Computed values

At the r2SCAN level, DyBi₂O₄Br [P4/mmm] shows an electron mass (in the ab plane) of 0.22 m_e and an electron mass (along c) of 0.48 m_e.
At the r²SCAN+rVV10 level, CsK₂PtO₂ [Pnnm] shows an electron mass (along b) of 7.7 m_e, an electron mass (along c) of 9.6 m_e and an electron mass (along a) of 11 m_e.